formula, space group, functional, heat of formation [eV per atom], lab value
triclinic LiLa₂YHfTiO₉, "P1̄, no. 2", r²SCAN, -3.6, -
tetragonal Gd₂NiO₄, "I4/mmm, no. 139", r²SCAN+U, -2.9, -
triclinic ZnSc₂CrO₆, "P1̄, no. 2", r²SCAN+U, -2.9, -
tetragonal Mn₂CoZn, "P4/mmm, no. 123", r²SCAN, -0.1, -
triclinic MnHf₂TaN₅, "P1, no. 1", r²SCAN, -1.4, -
La2ZrO5, R3m, r²SCAN, -3.7, -
AgNbSiS4, R-3m, r²SCAN+rVV10, -0.7, -
BaWO3, Pm-3m, r²SCAN, -2.6, -
triclinic ZnSeF₆, "P1̄, no. 2", r²SCAN+rVV10, -2.0, -
La2TiO5, C2/m, r²SCAN, -3.6, -
trigonal Rh₂Sn₆Ge, "P3̄m1, no. 164", r²SCAN, -0.2, -
monoclinic PrZn₃WN₅, "P2₁, no. 4", r²SCAN, -0.5, -
Al2SnSi2, P3, r²SCAN, 0.1, -
Mn3InGaAs4, Cmmm, r²SCAN+rVV10, -0.1, -
triclinic magnesium dimolybdate, "P1̄, no. 2", r²SCAN, -2.3, -
tetragonal Fe₂GaGe, "I4/mmm, no. 139", r²SCAN, 0.1, -
BaNb2Ni, P4/nmm, r²SCAN, 0.1, -
tetragonal Mn₃Ni, "P4/nmm, no. 129", r²SCAN, -0.1, -
rhombohedral Ho₃CrO₆, "R3̄, no. 148", r²SCAN+U, -3.6, -
monoclinic Ga₃Br₅, "C2/m, no. 12", r²SCAN+rVV10, -0.8, -
tetragonal Mn₂RhO₆, "P4₂/mnm, no. 136", r²SCAN, -1.6, -
triclinic CuMgV₂O₆, "P1̄, no. 2", r²SCAN+U, -2.3, -
monoclinic Ag₃Ni₂O₆, "C2/m, no. 12", r²SCAN, -0.5, -
rhombohedral Cu₃SiTe, "R3̄m, no. 166", r²SCAN+rVV10, 0.2, -
monoclinic Cr₂NbO₆, "P2₁, no. 4", r²SCAN+U, -2.5, -
triclinic Bi₂CrS₄, "P1̄, no. 2", r²SCAN+rVV10, -0.6, -
cubic ScTa₃N₆, "Ia3̄, no. 206", r²SCAN, -1.5, -
monoclinic FeOsO₄, "P2/c, no. 13", r²SCAN+U, -1.4, -
hexagonal FeSc₂Ga₂O₆N, "P6₃mc, no. 186", r²SCAN+U, -2.5, -
monoclinic phosphorus, "C2/m, no. 12", r²SCAN+rVV10, 0.2, "P (red): formation enthalpy -18.4 kJ/mol (298 K, relative to white phosphorus)"
rhombohedral Ti₂Ta₂N₃, "R3̄m, no. 166", r²SCAN, -1.5, -
InNbTe3, P3, r²SCAN+rVV10, -0.5, -